With a mean-field microkinetic model on RPBE//rev-vdW-DF2 (worse than guessing on published processes), we obtain for thermal ABC-type ALD of NbSi2 (A = NbI5, B = Si2Cl6, C = H2) on Si-terminated NbSi2(10-12) (doses: 10 Pa for 2 s then 100 Pa for 10 s then 100 Pa for 10 s, with 5 s purges) (remark: this model missed its lab check; saturation is unsure, as dense layers rebuild the surface; etching; that may be false, as this functional puts deposition too far uphill; the amount may depend on the film's assumed reach) a net Nb loading per cycle at T = 100 °C of -3.0 atoms/nm², a net Si loading per cycle at T = 100 °C of -6.0 atoms/nm², a net Nb loading per cycle at T = 200 °C of -5.0 atoms/nm², a net Si loading per cycle at T = 200 °C of -10 atoms/nm², a net Nb loading per cycle at T = 300 °C of -5.0 atoms/nm² and a net Si loading per cycle at T = 300 °C of -10 atoms/nm².